formula; space group; theory; RPBE-calculated hydrogen adsorption energy ΔE_H* [eV]; RPBE-calculated nitrogen adsorption energy ΔE_N* [eV]; RPBE adsorption energy difference E_ads(H) − E_ads(N) [eV]
(31-2) Hf3Mo2C4 surface; C2/m; RPBE; -0.59; -1.17; 0.58